* BaMgO2 (P4/nmm): r2SCAN meta-GGA computed band-gap energy 3.2 eV
* Fe5PtPdNi3 (P4mm, No. 99): r2SCAN meta-GGA computed band-gap energy 0.0 eV
* (11-20)-oriented TiTa2NbMo4 surface (R-3m, No. 166), 4.5 Å thick film: HSE06 hybrid DFT computed band-gap energy 0.0 eV
* (100)-oriented CoCu3Al5 surface (I-4m2, No. 119), 6.0 Å thick film: GGA-PBEsol computed band-gap energy 0.0 eV